Computed values

We ran GGA-PBEsol on Cs3Ag2Cl3I2 in I4/mmm, tetragonal and found that its formation energy is -1.28 eV/atom.